Computed values

With r2SCAN+rVV10, we obtain for the reaction SiCl4(g) → SiCl3* + Cl* (dissociative adsorption; SiCl3 goes to the C atom and Cl to the Si atom) at two bonded surface atoms (bare Si and bare C) on 4H-polytype SiC(11-20) otherwise covered by H (surface cell area 1.07 nm²) a zero-point energy correction to the activation energy from the adsorbed state of 0.01 eV, a change in the transition-state energy on including ZPE, versus separated reactants of 0.02 eV, a ZPE(adsorbed state before reaction) − ZPE(separated reactants) of 0.02 eV and a difference in zero-point energy between the product and the separated reactants (product minus reactants) of 0.06 eV. Calculations on the reaction aniline → C6H6N* + H* (by C-H scission, with the H going to the surface's N) on bare TiN(100) (1.16 nm² cell) with r2SCAN+rVV10 (remark: not checked against measurements) yield a reaction energy from the separated reactants to the adsorbed products of -0.03 eV. Calculations on the etch reaction LaF3(s) + HNMe2(g) → LaF2(NMe2)(g) + HF(g) of LaF3 bulk (P-3c1) with HSE06-D3(BJ)//r2SCAN+rVV10 (remark: only r2SCAN+rVV10 has a lab check's verdict) yield an overall reaction energy, normalised to the number of atoms removed of 5.83 eV. Calculations on a substitutional O dopant (O_Ge) in germanium-I (μ_tot(q = -1) = 1 μB, μ_tot(q = -2) = 0 μB) with r2SCAN (remark: it has rearranged away from the named sites; from an extrapolated curve; such barriers missed their lab check, and real ones can be far lower) yield a classical thermal barrier for hole capture from the 1D configuration-coordinate model, starting charge state -2 of 0.27 eV. Calculations on a Ga atom (bonded to 4 O; 3.24 Å from the defect) at an O vacancy (charge 0; the missing O was bonded to 3 In; nearest metals In at 1.8 Å, In at 1.9 Å, In at 2.3 Å, Ga at 3.2 Å and Zn at 3.6 Å) in a-InGaZnO4 (low density, 4.75 g/cc) with r2SCAN (remark: such values missed their lab check; a learned potential made the glass) yield a quadrupole interaction constant C_Q of the ⁷¹Ga nucleus of 18.6 MHz and an electric-field-gradient (EFG) asymmetry η of 0.69. Calculations on the reaction HCO* → CH* + O* on Mo(110) precovered with 10.7 O per nm² (1.12 nm² cell) with harmonic transition-state theory on optB88-vdW//rev-vdW-DF2 (remark: the same calculation in rev-vdW-DF2 missed its lab check on clean surfaces' barriers; the layer has a lower arrangement that the search missed; the barrier may be far too high, as the path may not begin at the reactant's lowest pose) yield a log10 of the forward rate constant in s⁻¹ at 200 °C of -0.4, a log10 of the forward rate constant in s⁻¹ at 300 °C of 1.9, a log10 of the forward rate constant in s⁻¹ at 400 °C of 3.5 and a log₁₀(k_−1/s⁻¹), reverse step, per site with θ = 1 for each reacting adsorbate, T = 300 °C of -9.8. Calculations on the electron-induced heterolytic cleavage NbOF → NbF⁺ + O⁻ in the gas phase with ωB97M-V//ωB97X-D3(BJ) (remark: not checked against measurements; unsure, as CCSD(T) disagrees) yield a thermochemical reaction threshold ΔE(0 K) of 13.09 eV. With PBEsol ΔSCF on HSE06 geometries, we obtain for an O atom (bonded to 2 Si at 1.64 Å with an angle of 142°; 4.1 Å from the defect's centre; 0.1 Å into the Si from the interface) at a Si dangling bond (backed by three Si) (charge +1; 1.0 Å into the Si from the interface) in a stack of HfSiO4 on Si(001) (remark: atoms' shifts narrowly missed their lab check; one small model of the interface; includes this model's interface dipole) an O 1s XPS peak shift toward higher binding energy from the average position inside the amorphous HfSiO4 before the defect is introduced of -0.21 eV, an O 1s ΔBE (initial-state part, ref. mean BE inside a-HfSiO4 without the defect) of 0.50 eV and a final-state term in ΔEB(O 1s), taking the interior mean of the defect-free amorphous HfSiO4 as zero of -0.71 eV. Calculations on CaF2-type CoSi2(110) with a single adsorbed H atom per supercell (surface area per cell: 120 Å²) with r2SCAN + Boltzmann transport (remark: this method missed its lab check on pure metals; the bare face reconstructs in this cell) yield a 1 - p (0 for a specular surface) of 0.473, a surface-scattering contribution to the resistivity–thickness product per surface, thick-film limit, averaged over current directions of 8.20 μΩ cm nm, a (ρ_film − ρ0)·t/2 for a thick film with two identical surfaces, j ∥ [1-10] of 6.40 μΩ cm nm, a (ρ_film − ρ0)·t/2 for a thick film with two identical surfaces, j ∥ [001] of 10.06 μΩ cm nm, a diffuse scattering cross section per defect of 20.7 Å² and a resistivity-thickness product increment from surface defects, per unit areal density (1 nm⁻²), referenced to the clean surface of 3.60 μΩ cm nm. With scalar-relativistic Hartree-Fock, we obtain for a pair of neutral C and Br atoms in vacuum (state: lowest found, energy reference: free atoms) (remark: not checked against measurements) a V(r = 0.9 Å) of 66.49 eV, a V(r = 1 Å) of 39.99 eV, a V(r = 1.1 Å) of 23.19 eV, a V(r = 1.2 Å) of 12.76 eV, a V(r = 1.3 Å) of 6.396 eV and a V(r = 1.4 Å) of 2.592 eV. Calculations on bcc Mo(100) capped with a thin melt-quenched TaN layer (film areal density 44×10¹⁴ cm⁻², averaged over 2 structural models, A = 159 Å²) with LAK + Boltzmann transport (remark: the same calculation in r2SCAN missed its lab check; a learned potential made the layer; the bare face reconstructs in this cell) yield a 1 - p (0 for a specular surface) of 0.706 and a one surface's contribution to (ρ − ρ0)d in a thick film of 9.49 μΩ cm nm. With HSE06, we obtain for a Mo-on-Hf substitution (Mo_Hf) in baddeleyite-type hafnium oxide a highest stable charge state of 2 e and a lowest value of q among the stable charge states of -1 e. With scalar-relativistic r2SCAN, we obtain for an isolated pair of neutral Si and V atoms (lowest electronic state found, classical scattering by the repulsive part of the potential, by centre-of-mass energy) (remark: not checked against measurements) a transport cross section at 100 eV of 3.08 Å², a transport cross section at 300 eV of 1.82 Å², a transport cross section at 1000 eV of 0.817 Å² and a transport cross section at 3000 eV of 0.365 Å². With r2SCAN, we obtain for Gd-substituted wurtzite AlN (8.33% cation-site substitution) ((0001) film, -3% biaxial strain, one Al44Gd4N48 SQS) (remark: not checked against measurements) a longitudinal sound velocity v33^D of 10.06 km s⁻¹. Calculations on an O atom (bonded to 3 Ga at 1.83 to 2.05 Å) in amorphous In-Ga-Zn-O (In:Ga:Zn = 1:3:6) (pristine, quenched model 3) with r2SCAN with semicore states (remark: such values missed their lab check; a learned potential made the glass) yield a ¹⁷O C_Q of 5.38 MHz. With rev-vdW-DF2, we obtain for SiFI adsorbate on the silicon-terminated (111) face of TiSi2 in the C54 structure (remark: this method missed its lab check; some starts fell apart, so it may be short-lived) a ΔEf [HF(g)/SiH4(g)/HI(g)/H2(g) reference] of -2.48 eV. With rev-vdW-DF2, we obtain for Ru(Me-amd)(CO)2 adsorbed on Al-terminated RuAl(100) (Me-amd: N,N'-dimethylacetamidinate) (remark: some starts fell apart, so it may be short-lived) a nearest-neighbour Ru_ads–Al_surf distance of 2.45 Å, a nearest-neighbor distance from adsorbate Ru to surface Ru of 3.06 Å, a nearest-neighbour N_ads–Al_surf distance of 2.01 Å, a nearest-neighbour C_ads–Ru_surf distance of 2.12 Å, a nearest-neighbour C_ads–Al_surf distance of 2.17 Å and a nearest-neighbour O_ads–Al_surf distance of 2.07 Å. Calculations on the initial uptake of MoCl5 after the inhibitor butyltrihydroxysilane (100 Pa; a layer with a one-molecule gap in each cell wherever it stays) on bare TiN(100) against amorphous SiO2 terminated by 4.1 OH per nm² (precursor pressure of 10 Pa) with transition-state theory on r2SCAN+rVV10 (no better than guessing on published processes) (remark: this method missed its lab check on sticking probabilities; first steps on ideal surfaces, not a film's selectivity; one patch of a glass that a learned potential made; the limits are for a further step that takes 1 s or no time; the slab has a lower form; this approach missed its lab check on selectivity; uptake on SiO2 is rough; uptake on TiN(100) may be too low) yield a lower-bound log₁₀ uptake-rate ratio, TiN(100)/SiO2, at 250 °C of -1.0, a lower-bound log₁₀ uptake-rate ratio, TiN(100)/SiO2, at 400 °C of -1.2, a log10 of the TiN(100)/SiO2 uptake rate ratio, upper limit, at 250 °C of 1.8 and a log10 of the TiN(100)/SiO2 uptake rate ratio, upper limit, at 400 °C of 2.4. With r2SCAN, we obtain for a Zn atom (bonded to 4 O; 3.10 Å from the defect) at an O vacancy holding two H (charge 0; as two H on metals; the missing O was bonded to 1 In and 2 Ga; nearest metals Ga at 1.8 Å, In at 2.1 Å, Ga at 2.5 Å, Zn at 3.3 Å and Ga at 3.4 Å) in amorphous In-Ga-Zn-O (In:Ga:Zn = 2:3:1) (remark: such values missed their lab check; a learned potential made the glass) a zinc-67 quadrupolar coupling C_Q of -23.5 MHz and an electric-field-gradient (EFG) asymmetry η of 0.47. With HSE06 ΔSCF on r2SCAN geometries, we obtain for an O atom (neighbours Zn at 1.92 Å (which has 4 O), Zn at 2.08 Å (4 O), In at 2.17 Å (6 O), In at 2.24 Å (5 O); 1.94 Å from the defect) at an O vacancy (charge +2; the missing O was bonded to 2 In and 1 Zn; nearest metals Zn at 2.0 Å, In at 2.3 Å, In at 2.6 Å, Ga at 3.2 Å and Zn at 3.3 Å) in amorphous In-Ga-Zn-O (In:Ga:Zn = 3:1:2) (remark: not checked against measurements; a learned potential made the glass; without the cell's charged background, about 0.2 eV higher per unit of positive charge) a ΔBE(O 1s) relative to the O mean in the defect-free film of 0.57 eV. With ωB97M-V/C-PCM//B3LYP-D4, we obtain for the reaction of the F⁻ anion with GeH3–SiH3 (model compound for SiGe) that cleaves the Ge–Si linkage in water (direct reaction in 1 M etchant without forming an adduct, 3 extra explicit solvent waters) (remark: this method missed its lab check; no saddle was found, so a constrained structure stands in for it; in ωB97M-V/SMD it lies below a neighboring minimum, so is no barrier from that side) a TS1 Gibbs energy minus the sum of the isolated reactant Gibbs energies (Ge-F formation, Ge-Si scission, T = 25 °C) of 154.7 kJ mol⁻¹ and a ΔG of TS2 vs. separated reactants (Ge–O formation, 25 °C) of 159.3 kJ mol⁻¹. With r2SCAN+rVV10, we obtain for a parallel bilayer of GaSe-type AlS on H-MoTe2 with its upper layer shifted 1/6 of the cell's long diagonal from AbA AbbA stacking (sites lettered from the bottom, anions in capitals, strained to a common lattice, AbA BccB is at 1/3) (remark: not checked against measurements) an energy relative to AbA BccB stacking of 40.76 meV per unit cell, a spacing of the atomic planes bounding the van der Waals gap of 3.788 Å and an electrostatic potential offset between vacuum plateaus (top minus bottom) of 55.1 mV. Calculations on the gas-phase dissociative electron attachment e⁻ + RuF5 → RuF4 + F⁻ with r2SCAN-D4//ωB97X-D3(BJ) (remark: not checked against measurements) yield a thermochemical reaction threshold ΔE(0 K) of -0.24 eV. Calculations on a loss peak (mostly the N-H stretch of weakly hydrogen-bonded NH bonded to two Si) in the infrared difference spectrum (after less before, reacting groups only, field normal to the surface, 20 cm-1 line width) of the step Mo(CO)6 → Mo(CO)5* + CO on β-Si3N4(0001) with 6.0 NH2/nm² and 6.0 NH/nm² (1.5 nm² supercell) with r2SCAN+rVV10 (remark: not checked against measurements; the product may have lower forms) yield an IR intensity loss per cell (equivalent single line of the same peak height) of 22 km/mol.